First-principles data

the reaction Rh(EtCp)(chd)* + H* → Rh(chd)* + EtCpH* on Rh(211) precovered with 11.2 H per nm², 1.78 nm² cell, EtCpH: 1-ethylcyclopentadiene, chd: 1,3-cyclohexadiene; RPBE//rev-vdW-DF2 (remark: the clean surface's value is doubtful; an earlier saddle may be higher; it binds differently on the clean surface; the clean surface's cell may differ in width); difference in gas-referenced transition-state energy between the covered and clean surfaces (covered − clean) -1.18 eV
N2H4* → NH2NH* + H* on Ru(10-15) precovered with 1.2 dmpd nm⁻², 1.69 nm² cell, dmpd: 2,4-dimethylpentadienyl; rev-vdW-DF2 (remark: this method missed its lab check on clean surfaces' barriers; the clean surface's cell may differ in width); difference in gas-referenced transition-state energy between the covered and clean surfaces (covered − clean) 0.28 eV
MoBr4(a) → MoBr3(a) + Br(a) on the Mo(110) surface with a preadsorbed zinc density of 14.3 atoms/nm², 1.12 nm² cell; r2SCAN+rVV10//rev-vdW-DF2 (remark: the same calculation in rev-vdW-DF2 missed its lab check on clean surfaces' barriers; the clean surface's value is doubtful); difference in gas-referenced transition-state energy between the covered and clean surfaces (covered − clean) 4.33 eV